Computed values

When Ba3ScO (Pm-3m) is calculated with PBEsol, the density of states N(E) averaged over approximately EF ± 0.4 eV is 1.528 states/eV per atom, the Voigt–Reuss–Hill shear modulus is 15.80 GPa, the isotropic Young's modulus in the Voigt–Reuss–Hill (VRH) scheme is 40.26 GPa, the elastic constant C11 is 43.63 GPa, the elastic constant C12 is 22.73 GPa and the elastic constant C44 is 20.85 GPa. We ran PBEsol on Ti2NbCo2Al3 (Pmm2) and found that its density of states N(E) averaged over approximately EF ± 0.4 eV is 0.926 states/eV per atom, its electron spin polarization in an energy window around EF is 5.97 % and its largest local magnetic moment (spin contribution) is 0.546 μB. When V_K^0 (site 1 of 2) in K3HfTa2O9 (P-3m1) (simulation box of 45 atoms) is calculated with PBEsol, the density of states N(E) averaged over approximately EF ± 0.4 eV is 0.453 states/eV per atom. We ran r2SCAN on Pb_Nb in Cr3Si-type Nb3Pt (1 of 24 replaced) and found that its density of states N(E) averaged over approximately EF ± 0.4 eV is 0.915 states/eV per atom. When B_Al in Zr5AlSn3 (P63/mcm) (1 of 4 replaced) is calculated with AM05, the density of states N(E) averaged over approximately EF ± 0.4 eV is 0.670 states/eV per atom. We ran r2SCAN on Fe substituting for Co in CoCuO3 (R-3) (1 in 8) (remark: doubtful) and found that its density of states N(E) averaged over approximately EF ± 0.4 eV is 0.371 states/eV per atom, its electron spin polarization in an energy window around EF is -66.03 % and its largest local magnetic moment (spin contribution) is 1.925 μB. We ran OFR2 on O_i^0 in TaRuPt2 (P4/mmm) (simulation box of 32 atoms) and found that its density of states N(E) averaged over approximately EF ± 0.4 eV is 0.584 states/eV per atom. When a neutral N vacancy (next to 2 Ca, 3 Y and 1 Zr) in CaY3Zr2N6 (C2/m) (36-atom cell) is calculated with HSE03, the density of states N(E) averaged over approximately EF ± 0.4 eV is 0.172 states/eV per atom. We ran rev-vdW-DF2 on Sr2CaPd3Sb4 (C222) and found that its density of states N(E) averaged over approximately EF ± 0.4 eV is 0.432 states/eV per atom. We ran HISS on Fe_Co (14-fold site) in Co5Al6 (C2/m) (1 of 15 replaced) and found that its density of states N(E) averaged over approximately EF ± 0.4 eV is 0.222 states/eV per atom. When V_Ge^0 (next to 2 Ge, 1 Mo and 5 Pt) in MoPt2Ge3 (Pmc21) (simulation box of 24 atoms) is calculated with PBEsol, the density of states N(E) averaged over approximately EF ± 0.4 eV is 0.367 states/eV per atom. When La2Au3AgAl4 (C222) is calculated with HISS, the density of states N(E) averaged over approximately EF ± 0.4 eV is 0.411 states/eV per atom. We ran r2SCAN on V_Mo^0 (site 1 of 4) in TiNbMo6 (Amm2) (simulation box of 32 atoms) and found that its density of states N(E) averaged over approximately EF ± 0.4 eV is 0.735 states/eV per atom. When Hf2Cu2GeSiBi2 (P-4m2) is calculated with MS-PBEl, the density of states N(E) averaged over approximately EF ± 0.4 eV is 0.293 states/eV per atom. When Hf2IrAl8 (P4/mmm) is calculated with N12, the density of states N(E) averaged over approximately EF ± 0.4 eV is 0.363 states/eV per atom. When V_Pd^0 in Sc4Pd2Al (R-3m) (simulation box of 28 atoms) is calculated with WC, the density of states N(E) averaged over approximately EF ± 0.4 eV is 0.978 states/eV per atom. When NbFeB4 (P6/mmm) is calculated with MS0, the density of states N(E) averaged over approximately EF ± 0.4 eV is 0.326 states/eV per atom. We ran rVV10 on HfCo2Ga (P4/mmm) (remark: doubtful: the average over energy may be far from the value at the Fermi level itself, and can even change the other way) and found that its density of states N(E) averaged over approximately EF ± 0.4 eV is 0.727 states/eV per atom. We ran HSE06 on Si_C in Ti3C2As (P63/mmc) (1 of 16 replaced) and found that its density of states N(E) averaged over approximately EF ± 0.4 eV is 0.345 states/eV per atom. When Bi_Sn in Zr6PdSn2 (P31m) (1 of 6 replaced) is calculated with HSE06, the density of states N(E) averaged over approximately EF ± 0.4 eV is 0.664 states/eV per atom. We ran PBEsol on v_V^0 (14-fold site) in V6Ni7 (R-3m) (simulation box of 52 atoms) and found that its density of states N(E) averaged over approximately EF ± 0.4 eV is 1.247 states/eV per atom, its electron spin polarization in an energy window around EF is 1.44 %, its net magnetic moment of the simulation cell (spin only) is 9.831 μB and its largest local magnetic moment (spin contribution) is 0.959 μB. When V_Zn^0 in Ca6ZnAl (C2/m) (simulation box of 32 atoms) is calculated with HSE06, the density of states N(E) averaged over approximately EF ± 0.4 eV is 0.675 states/eV per atom. We ran r2SCAN on a neutral He interstitial in Si5C (P2/m) (24-atom cell) and found that its density of states N(E) averaged over approximately EF ± 0.4 eV is 0.078 states/eV per atom. We ran rVV10 on Mo_S^0 (site 5 of 8) in TaWMo2S8 (Pm) (simulation box of 24 atoms) and found that its density of states N(E) averaged over approximately EF ± 0.4 eV is 0.386 states/eV per atom.